First-principles data

compound	system	functional	remark	weakest principal silicon-29 hyperfine coupling [MHz]	²⁹Si A-tensor principal component of second-largest magnitude [MHz]	²⁹Si HF tensor principal value Aii (largest in magnitude) [MHz]
Si	complex formed by a substitutional Ge dopant and a substitutional Au dopant, charge +1, spin 1, about Cs symmetry, nucleus: Si with 4 Si at 2.35 to 2.36 Å, 5.94 Å from the atom with the most spin, mean of 4 alike	hybrid DFT (HSE06)	the ground state is unsure; the isotropic part lacks core polarization	-6.01	-6.26	-13.1